DFT results

With r2SCAN+D3(BJ)-ATM, we obtain for Y3CuO (Cmcm) a density of states within about 0.4 eV of the Fermi level of 0.744 states/eV per atom. Calculations on an In dopant on a Zr site (InZr) in Zr2Sn2PtS10 (P-3m1) (sublattice concentration 1/6) with OFR2 (remark: doubtful: it includes the strain energy of another functional's geometry) yield a substitution energy of 4.43 eV. Calculations on WRu2Pt (Cmcm) with r2SCAN yield a density of states within about 0.4 eV of the Fermi level of 0.496 states/eV per atom, a shear modulus (Hill average) of 187.6 GPa, a Young's modulus (Hill average) of 473.0 GPa, a Poisson's ratio (Hill average) of 0.261, a longitudinal speed of sound in a polycrystal of 5.868 km/s and a transverse speed of sound in a polycrystal of 3.339 km/s. Calculations on a nanosheet of PdGeS3 (Cmc21) (1-layer slab) with HSE06 yield a calculated smallest direct gap of 2.306 eV. Calculations on a slab model of the (110) surface of MgScAu2 (thickness ≈ 9 Å, Zn substituted for the outermost Au) with r2SCAN yield a density of states within about 0.2 eV of the Fermi level of 0.639 states/eV per atom. Calculations on a neutral H vacancy in Cs2PdH2 (Pnnm) (30-atom cell) with LDA yield a net spin moment of the cell of 1.001 μB. With r2SCAN, we obtain for a (10-10) slab of LaScCu4 (P6/mmm) (14.6 Å thick film) a mean distance to the nearest neighbour of 2.577 Å, a distance between the film's outermost nuclei of 13.21 Å and a shortest distance between two atoms of 2.376 Å. With HSE06, we obtain for Li2Al2Se3S (C2) a mean distance from S to its 4 nearest neighbours of 2.362 Å and a mean distance from Se to its 4 nearest neighbours of 2.470 Å. Calculations on neutral K on the Cs site (KCs) in CsK2RhO2 (I4/mmm) (30-atom supercell) with mTASK yield a net spin moment of the cell of 10 μB and a largest spin moment on one atom of 1.417 μB. Calculations on the (110) surface of Ba5Mg (P4/mmm) (9.2 Å film) with HISS yield a calculated band gap of 0.00 eV. With r2SCAN, we obtain for a neutral Rb vacancy in Rb2MnF5 (P4/mmm) (32-atom cell) a mean outward shift of the defect site's first shell of neighbours of 0.104 Å and a largest shift of a host atom of 0.131 Å. With r2SCAN, we obtain for neutral interstitial Tl (Tl_i) in NaTl2MnCl6 (I4/m) (30-atom supercell) a calculated widest gap near the Fermi level of 1.384 eV and a calculated gap between filled and empty levels of 0.000 eV.